DFT results

Calculations on intermetallic ZrAu2Al (space group P63/mmc, No. 194) with MACE-MPA-0 (machine-learned potential) yield a C44 of 54.35 GPa, a Poisson's ratio (Hill) of 0.319, a speed of sound (longitudinal, polycrystalline) of 4.275 km/s, a polycrystalline transverse sound velocity of 2.204 km/s and a Debye temperature ΘD from the average sound velocity of 276.9 K.

Calculations on intermetallic V2Ir3Ag (space group P4/mmm, No. 123) with PET-OMAD-S (machine-learned potential) yield a C44 of 90.72 GPa, a Poisson's ratio (Hill) of 0.336, a speed of sound (longitudinal, polycrystalline) of 4.753 km/s, a polycrystalline transverse sound velocity of 2.365 km/s and a Debye temperature ΘD from the average sound velocity of 327.5 K.

With SevenNet-l3i5 (machine-learned potential), we obtain for YGeTaO6 (space group P312, No. 149) a C44 of 69.03 GPa, a Poisson's ratio (Hill) of 0.306, a speed of sound (longitudinal, polycrystalline) of 6.136 km/s, a polycrystalline transverse sound velocity of 3.242 km/s and a Debye temperature ΘD from the average sound velocity of 464.5 K.

With SevenNet-0 (machine-learned potential), we obtain for K2SnH5F (space group I4mm, No. 107) a C44 of 11.20 GPa, a Poisson's ratio (Hill) of 0.271, a speed of sound (longitudinal, polycrystalline) of 3.193 km/s, a polycrystalline transverse sound velocity of 1.789 km/s and a Debye temperature ΘD from the average sound velocity of 232.7 K.

Calculations on mercury magnesium telluride (Hg3MgTe4) (space group R3m, No. 160) with PBEsol yield a C44 of 11.14 GPa, a Poisson's ratio (Hill) of 0.353, a speed of sound (longitudinal, polycrystalline) of 2.895 km/s, a polycrystalline transverse sound velocity of 1.379 km/s and a Debye temperature ΘD from the average sound velocity of 142.1 K.

With MACE-MPA-0 (machine-learned potential), we obtain for TiZnAl (space group P63/mmc) a C44 of 98.55 GPa, a Poisson's ratio (Hill) of 0.191, a speed of sound (longitudinal, polycrystalline) of 6.844 km/s, a polycrystalline transverse sound velocity of 4.231 km/s and a Debye temperature ΘD from the average sound velocity of 559.7 K.

Calculations on intermetallic Ag5Zn4Al (space group P4/mmm, No. 123) with PET-OMAD-S (machine-learned potential) yield a C44 of 58.23 GPa and a Poisson's ratio (Hill) of 0.410.

With PET-OMat-S (machine-learned potential), we obtain for intermetallic ScPdNiGa (space group P63mc, No. 186) a C44 of 34.11 GPa, a Poisson's ratio (Hill) of 0.344, a speed of sound (longitudinal, polycrystalline) of 4.854 km/s, a polycrystalline transverse sound velocity of 2.366 km/s and a Debye temperature ΘD from the average sound velocity of 314.0 K.

With PET-OMat-S (machine-learned potential), we obtain for La2Pd4GaAl3 (space group P-4m2) a C44 of 22.19 GPa, a Poisson's ratio (Hill) of 0.426, a speed of sound (longitudinal, polycrystalline) of 3.955 km/s, a polycrystalline transverse sound velocity of 1.421 km/s and a Debye temperature ΘD from the average sound velocity of 177.1 K.

With MACE-MPA-0 (machine-learned potential), we obtain for magnesium indium iron chloride (MgInFeCl6) (space group P312, No. 149) a C44 of 9.85 GPa, a Poisson's ratio (Hill) of 0.042, a speed of sound (longitudinal, polycrystalline) of 2.737 km/s, a polycrystalline transverse sound velocity of 1.893 km/s and a Debye temperature ΘD from the average sound velocity of 207.0 K.

With Stillinger-Weber (force field), we obtain for Cd4HgSTe4 (space group R3m, No. 160) a C44 of 19.04 GPa, a Poisson's ratio (Hill) of 0.301, a speed of sound (longitudinal, polycrystalline) of 3.452 km/s, a polycrystalline transverse sound velocity of 1.842 km/s and a Debye temperature ΘD from the average sound velocity of 193.1 K.

With PET-OMAD-S (machine-learned potential), we obtain for Pb5CdSeTe5 (space group P3m1, No. 156) a C44 of 27.51 GPa, a Poisson's ratio (Hill) of 0.339, a speed of sound (longitudinal, polycrystalline) of 2.778 km/s, a polycrystalline transverse sound velocity of 1.370 km/s and a Debye temperature ΘD from the average sound velocity of 145.2 K.